formula & space group & theory & shear modulus [GPa] & E [GPa] \\
\hline
LiCo3O6 & C2/m & DFT (r2SCAN) & 43 & 110 \\
Sn$_{5}$Pt$_{8}$Th$_{10}$ & P4/mbm, no. 127 & DFT (r2SCAN) & 34 & 92 \\